First-principles data

When a substrate-free HfO2 film 5 cation layers thick, cut parallel to the (111) plane of the monoclinic P21/c crystal (O → NH substitution, 4 per 49 Å² on each side) is calculated with r²SCAN+rVV10 (remark: not checked against measurements), the average surface M–O_2c bond length is 1.99 Å, the Bader partial charge averaged over surface oxygen atoms bridging 2 cations is -1.28 e, the average surface M–O_3c bond length is 2.12 Å, the Bader partial charge averaged over surface oxygen atoms bridging 3 cations is -1.32 e, the average surface M–O_4c bond length is 2.21 Å and the Bader partial charge averaged over surface oxygen atoms bridging 4 cations is -1.34 e.

We ran optB88-vdW on rev-vdW-DF2 geometries on an ordered monolayer of the phosphonic acid C8H19O3P (R-PO(OH)2 → RPO3* + H2, R = octyl) on adsorbate-free Ru(0001) surface (3.97 × 10¹⁴ molecules/cm², 1 per cell) (remark: not checked against measurements; noisy by about 0.05 eV) and found that its substrate work function before coating is 5.32 eV.

When Cd-doped layered hexagonal ZnO (16.7% of cation sites, layers held flat) (stress-free, Zn40Cd8O48 SQS supercell, one configuration) is calculated with LDA (remark: the same calculation in HSE06 missed its lab check), the calculated energy gap (counting any defect levels) is 0.67 eV.

When the splitting of adsorbed Al(N(CH3)2)2Br into surface-bound Al(N(CH3)2)2 and one bromine adatom on the aluminum-terminated (110) face of Al3Ti is calculated with RPBE//rev-vdW-DF2, the activation energy from the adsorbed reactant is 0.28 eV and the transition-state energy referenced to the vapor-phase reactant is -1.04 eV.

When the reaction MoCl5* → MoCl4* + Cl* on Si-terminated tetragonal MoSi2(112) precovered with 16.9 Si per nm² (1.24 nm² cell) is calculated with rev-vdW-DF2 (remark: the layer has a lower arrangement that the search missed; the surface itself rearranges; counts from the reactant's rearranged layer; the top may be too high, as its layer is in a higher form than the reactant's), the Mo-Cl bond length in the transition state (breaking bond) is 3.47 Å, the transition-state imaginary-mode wavenumber with immobile slab atoms, sign dropped is 44 1/cm, the Q_ads^TS (Bader, net) is -1.57 e and the zero-point vibrational energy correction to the forward reaction barrier is -0.01 eV.

When nickel monosilicide (space group Pnma) (structure type MnP, b < a < c, biaxial tension with εxx = εyy and σzz = 0, z ⊥ (010)) is calculated with r2SCAN, the interatomic distance of the Ni-Ni neighbours stretched most by the load at 14% biaxial strain is 3.007 Å, the interatomic distance of the Ni-Ni neighbours stretched most by the load at 16% biaxial strain is 3.060 Å, the interatomic distance of the Ni-Ni neighbours stretched most by the load at 17% biaxial strain is 3.092 Å, the interatomic distance of the Ni-Ni neighbours stretched most by the load at 17.6% biaxial strain is 3.113 Å, the interatomic distance of the Ni-Ni neighbours stretched most by the load at 18% biaxial strain is 3.135 Å and the interatomic distance of the Ni-Ni neighbours stretched most by the load at 18.5% biaxial strain is 3.163 Å.

We ran r²SCAN on r²SCAN+rVV10 geometries on one Ne atom in amorphous Al2O3 (at one cell's bottleneck, in a ring of 4 Al and 4 O atoms, centred 1.62 Å from the nearest atom of the undisturbed glass, closest contact Ne to O 2.19 Å) (remark: not checked against measurements; a learned potential made the glass; bonds of the glass change) and found that its permeation energy barrier ΔE_perm (top of the easiest pathway through the glass, with the free gas as zero) is 2.96 eV and its overall diffusion barrier along the optimal minimum-energy path (MEP) through the glass, referenced to the lowest-energy site is 2.60 eV.

We ran DD-r²SCAN on Se on the O site in α-quartz silicon dioxide (space group P3_221) (overall spin moment 2 μB when the defect charge is +2, 1 μB when it is +1, metastable arrangement when it is +1) (remark: the spin is unsure; such values missed their lab check) and found that its emission linewidth at 0 K for electron capture by the +2 charge state is 0.58 eV and its luminescence band width at 0 K for capture of a hole by the defect with charge +1 is 0.57 eV.

When the reaction N-H* + MoO2Br2 → N-MoO2Br* + HBr on AlN(0001) with θ(NH2) = 0.75 and θ(NH3) = 0.25 per top-layer Al atom (supercell area of 1.00 nm²) is calculated with ωB97M-V//r²SCAN+rVV10 (remark: r2SCAN+rVV10 missed its lab check on barriers; the polar slab has an unscreened field), the transition-state level, with the zero of energy at the separated reactants is -0.10 eV.

When gaseous Rh(MeCp) (name: (methylcyclopentadienyl)rhodium) is calculated with ωB97M-V//ωB97X-D3(BJ), the Rh(5s) character of the attached electron's orbital at the anion's equilibrium geometry is 84 %, the weight of the relaxed anion's excess-electron orbital outside the span of the occupied free-atom shells is 12 % and the r_rms (added-electron orbital, anion at its optimized geometry) is 2.5 Å.

We ran DD-RSH-CAM on Hf on the Si site in zinc-blende GeSi (space group F-43m) and found that its d_min(Hf–Ge), q = +1 is 2.62 Å, its magnitude of the Hf displacement from its lattice site for defect charge +1 is 2.02 Å, its d_min(Hf–Ge), q = 0 is 2.55 Å and its magnitude of the Hf displacement from its lattice site for defect charge 0 is 0.99 Å.

When tetragonal (P4mm) PbZr0.5Ti0.5O3(001) sandwiched between SrO-terminated SrNbO3(001) electrodes under short-circuit conditions (17 cation planes thick, ending in (Zr,Ti)O2, ordered alloy, cubic perovskite SrNbO3 strained to fit the film, abrupt single-domain model) is calculated with LDA on r²SCAN+rVV10 geometries (remark: the same calculation in HSE06 missed its lab check; sensitive to the k-mesh; carriers spilled into the film in r2SCAN+rVV10, so barriers and fields reflect a pinned band edge, not the interface), the n-type Schottky barrier with polarisation pointing away from the interface is 0.33 eV, the conduction-band offset from the electrode Fermi level (P toward the interface) is -0.44 eV, the hole injection barrier at the electrode from which the polarization points away is 2.02 eV and the hole SBH at the interface on the head side of the polarization vector is 2.79 eV.

We ran optB88-vdW//r²SCAN+rVV10 on the reaction Si-H* + SiH3Me → Si-SiH2Me* + H2 (SiH3Me = methylsilane) on H-passivated Si(100)-2×1 with each dimer atom bonded to one H (supercell area of 1.18 nm²) (remark: r2SCAN+rVV10 missed its lab check on barriers) and found that its ETS − EIS, with the adsorbed state as initial state (IS) is 2.28 eV and its transition-state level, with the zero of energy at the separated reactants is 1.95 eV.

We ran r²SCAN ΔSCF on r²SCAN+rVV10 geometries on a C atom (bonded to H, 2 C and Pt) of intact adsorbed Pt(MeCp)Me3 on clean (100)-oriented TiN surface (adsorbed at an areal density of 0.86/nm²) (remark: its lab check passed, but had no case like this; partly dissociated, with a bond stretched by over 18%) and found that its Fermi-referenced C 1s XPS binding energy calibrated to a single measured peak is 284.38 eV.

When SiH2Cl on the Si-terminated (110) surface of Mo3Si is calculated with rev-vdW-DF2, the q_Bader(ads) is -0.37 e, the adsorbate-induced work function change, one adsorbate per 1.35 nm² is 0.34 eV and the ω_max of the adsorbate (harmonic) is 2093 1/cm.

When a N-site vacancy in boron nitride (space group F-43m) (charge +1, atom: N with 4 B at 1.52 to 1.59 Å, 2.5 Å from the defect) is calculated with r²SCAN ΔSCF (remark: such values missed their lab check), the N 1s core-level shift (CLS) referenced to the ideal bulk crystal is 0.74 eV, the N 1s BE shift due to initial-state effects, relative to the perfect lattice is 0.83 eV and the final-state contribution to the N 1s core-level shift relative to the perfect crystal is -0.09 eV.

We ran LC-ωPBE-D3(BJ)/SMD//B3LYP-D4 on the cleavage of the Si–Ge bond by aqueous F⁻ in the SiH(GeH3)(SiH3)-GeH3 cluster model of SiGe (associative pathway, 3 additional explicit waters, etchant concentration 1 mol/L) (remark: this method missed its lab check; no saddle was found, so a constrained structure stands in for it) and found that its Gibbs free energy change ΔG on going from the separated reactants to the second TS (Si–Ge scission) at 25 °C is 105.3 kJ/mol.

We ran r²SCAN+rVV10 on the reaction SiH2Cl2(g) → SiHCl2* + H* (dissociative adsorption; SiHCl2 goes to the C atom and H to the Si atom) at an atom of a step's edge and a top atom bonded to it (bare C and bare Si) on 4H-SiC(0001) with single-bilayer steps and hydrogen passivation everywhere but the reaction site (surface supercell of 2.62 nm²) and found that its d(Si–C) at the TS (bond formed) is 2.79 Å, its d(H–Si) at the TS (bond formed) is 1.77 Å, its transition-state interatomic distance of the Si–H bond broken in the reaction is 1.58 Å and its minimum possible magnitude of the imaginary frequency at the saddle point is 117 1/cm.

When tetragonal (P42/nmc) HfO2 with Ta on 12.5% of the cation sites and compensating vacancies on 3.12% of the cation sites (stress-free, one quasi-random Hf27Ta4O64 cell) is calculated with PBEsol (remark: the same calculation in r2SCAN+rVV10 missed its lab check; the tetragonal cell is distorted, and is tetragonal only on average), the total energy difference with respect to the polar Pca2_1 polymorph is 43.4 meV per formula unit.

We ran ωB97M-V//r²SCAN+rVV10 on the reaction O-H* + Mo(NtBu)2(NMe2)2 → O-Mo(NtBu)(NHtBu)(NMe2)2* (Mo(NtBu)2(NMe2)2 = bis(tert-butylimido)bis(dimethylamido)molybdenum) on hydroxylated monoclinic ZrO2 (-111) surface with a bridging OH density of 4.5 nm⁻² (supercell area of 1.33 nm²) (remark: r2SCAN+rVV10 missed its lab check on barriers) and found that its transition-state level, with the zero of energy at the separated reactants is -2.01 eV.

When an In atom (bonded to 4 O and 1 H; to 5 O without the defect; 1.81 Å from the defect) at an O vacancy holding one H (charge -1; as H on metal; the missing O was bonded to 1 In and 2 Zn; nearest metals Zn at 1.9 Å, In at 2.4 Å, Zn at 2.8 Å, Ga at 3.2 Å and Ga at 3.4 Å) in amorphous InGaZnO4 of low density (5.24 g/cm³) is calculated with r2SCAN (remark: such values missed their lab check, which had only other elements; a learned potential made the glass; metals trap two of the electrons, and in HSE06 such forms are almost never as stable as charge +1), the ¹¹⁵In NMR quadrupolar coupling parameter C_Q is 367 MHz and the asymmetry parameter of the nuclear quadrupole interaction is 0.78.

When the (211) twin boundary in C54 TiSi2 (with a the shortest axis and c the longest) is calculated with r²SCAN + Landauer transport (remark: this method missed its lab check on pure metals' clean boundaries), the RA product is 2.38 fΩ m², the average reflection probability R is 61.0 % and the Landauer–Büttiker conductance per unit area is 0.2560 ×10¹⁵ S/m².

When the gas-phase reaction Al(N(CH3)2)Br2 → AlHBr2 + CH3NCH2 is calculated with optB88-vdW//PBE0-D3(BJ) (remark: the same calculation in ωB97M-V missed its lab check on main-group barriers; the saddle lies below the separated products), the ΔH‡(298 K), single step is 144.6 kJ/mol.

We ran LC-ωPBE on a Si dangling bond (backed by two C and one N) near the interface of nitrided SiO2 on 4H-SiC(11-20) (0.6 Å into the 4H-SiC from interface 1, total charge 0, reaction: Si• + H2 → Si-H + H) (remark: one path at one site in one model; the same calculation in HSE06 missed its lab check) and found that its initial-state energy relative to the isolated neutral dangling bond and gas-phase H2 is 0.24 eV, its energy of the transition state with respect to the neutral dangling bond plus free H2 is 0.77 eV, its FS energy referenced to the separated reactants, neutral dangling bond and gas-phase H2 is 0.68 eV and its ΔE_rxn (separated reactants → separated products) is 0.50 eV.